Calculations on a Ga atom (bonded to 4 As at 2.44 to 2.48 Å; 6.2 Å into the GaAs from the interface) in a stack of HfO₂/Ga-terminated GaAs(001) with PBEsol ΔSCF on HSE06 geometries (remark: atoms' shifts narrowly missed their lab check; one small model of the interface) yield a Ga 2p binding energy shift relative to the average inside the GaAs layer of 0.01 eV, a ΔEB(Ga 2p, initial state) relative to the GaAs interior mean of 0.01 eV and a total minus initial-state Ga 2p core-level shift (both relative to the mean line inside the GaAs) of 0.00 eV.
With r²SCAN+rVV10, we obtain for CF₄/O-terminated TiN(111), the O filling every site of the would-be next N layer (associative (non-dissociative) adsorption at 1.08 nm⁻²) (remark: an idealized termination) an energy cost of deforming the surface to its adsorbed geometry of 0.00 eV, a ΔE_def of the adsorbate of 0.00 eV, an interaction energy of the strained adsorbate and surface in the distortion/interaction analysis of -0.24 eV, a nonlocal dispersion contribution to the adsorption energy of -0.18 eV, an adsorption-induced change in zero-point energy of 0.01 eV and a maximum harmonic frequency of the adsorbate of 1240 cm^-1.
With transition-state theory on optB88-vdW//r²SCAN+rVV10, we obtain for tricarbonyl(trimethylenemethane)ruthenium adsorbed on a full inhibitor layer of butanoic acid (bound by nPrCOOH + OH* → C4H7O2* + H2O; 3.4 per nm²), less one molecule per cell, on amorphous SiO₂ with 4.1×10¹⁴ OH/cm² (cell footprint 1.45 nm²) (remark: not checked against measurements; one patch of a glass that a learned potential made; the slab has a lower form; with estimated vibrations) a kB T² d ln k_des/dT for molecular desorption at 250 °C of 0.69 eV, a log10 of the rate coefficient for molecular desorption in s⁻¹ at 150 °C of 9.3, a log10 of the rate coefficient for molecular desorption in s⁻¹ at 250 °C of 10.9 and a log10 of the rate coefficient for molecular desorption in s⁻¹ at 350 °C of 12.0.
With ωB97X-D3(BJ), we obtain for gaseous Ir(EtCp)(C2H4)2⁺ (doublet, cation of: (ethylcyclopentadienyl)bis(ethylene)iridium) a zero point energy (ZPE) of 6.880 eV.
Calculations on a strontium substitutional on gallium in wurtzite GaN with hybrid DFT (HSE06) (remark: the host's gap may be too narrow; not checked against measurements) yield a (1+/0) charge transition level above the VBM of 0.26 eV, a (1+/0) charge transition level below the CBM of 2.95 eV, a (0/1-) charge transition level above the VBM of 0.69 eV and a (0/1-) charge transition level below the CBM of 2.53 eV.
With ωB97M-V//ωB97X-D3(BJ), we obtain for the gas-phase dissociative electron attachment e⁻ + CoMe(CO) → CoMe⁻ + CO (remark: not checked against measurements; a ground state's spin is unsure) a thermochemical threshold Eth(0 K) of 0.69 eV.
With HSE06 (partly with r²SCAN force constants) + T-matrix and Boltzmann transport, we obtain for an oxygen substitutional on phosphorus in cubic InP (F4̄3m) (+1 charge state, 1 × 10²⁰ defects per cm³, at 300 K within the relaxation time approximation, excluding scattering by free carriers) (remark: the same calculation in r2SCAN missed its lab check on dopants that give free carriers; the defect's scattering is probably a little low; the change in the bonds probably reaches beyond the atoms calculated) a phonon frequency f_50 at 50% of the accumulated κph of 1.4 THz and a phonon MFP at 50% thermal conductivity accumulation of 600 nm.
With r²SCAN-D4//ωB97X-D3(BJ), we obtain for dissociative ionization of gas-phase WHF₂ by electron impact to give WF₂⁺ + H + 2e⁻ (remark: not checked against measurements; a ground state's spin is unsure) a thermochemical threshold Eth(0 K) of 11.06 eV.